First-principles data

When Rh3Fe(110) surface (Pm-3m) is calculated with r2SCAN, the surface energy γ is 2.4 J m⁻². We ran HSE06 on YLaO3 (Pnma) and found that its heat of formation is -3.5 eV atom⁻¹. We ran r2SCAN on Hf2ScN(201) surface (C2221) and found that its surface energy γ is 1.9 J m⁻². We ran r2SCAN on Nb3LiO6 (P63/mcm) and found that its shear modulus G is 61 GPa and its Young's modulus is 153 GPa. When Pt7ScY2P3 (I-4m2) is calculated with r2SCAN, the heat of formation is -1.2 eV atom⁻¹. When AlAc2P3 (Pnma) is calculated with r2SCAN, the net magnetization is 0.0 μB/atom. When ordered PtSn0.75Ge0.25 (P63/mmc) is calculated with r2SCAN, the heat of formation is -0.5 eV atom⁻¹. When Au2Hf3B4 (P-3m1) is calculated with r2SCAN, the bulk modulus B0 is 186 GPa. When YScCu2Zn2P4 (P3m1) is calculated with r2SCAN, the heat of formation is -0.9 eV atom⁻¹. We ran r2SCAN on Ga2Hf6Y4N5 (C2/m) and found that its heat of formation is -1.3 eV atom⁻¹. When YCu2 (P6/mmm) is calculated with r2SCAN, the theoretical density is 6.57 g cm⁻³, the energy relative to the most stable decomposition products is 9 meV atom⁻¹, the atomization energy per atom is 4.21 eV atom⁻¹ and the DOS at EF is 0.51 per eV per atom. We ran r2SCAN on VO (Pmmn) and found that its bulk modulus B0 is 187 GPa. When MoPtCaO6 (P312) is calculated with r²SCAN+rVV10, the shear modulus G is 46 GPa and the Young's modulus is 121 GPa. When Au8CuAs (P-31m) is calculated with PBEsol, the net magnetization is 0.0 μB/atom. We ran r2SCAN on Sc6GeS5 (C2/m) and found that its net magnetization is 0.0 μB/atom. When TlCd2O5B(111) surface (P2/m) is calculated with r2SCAN, the ionisation energy is 5.8 eV.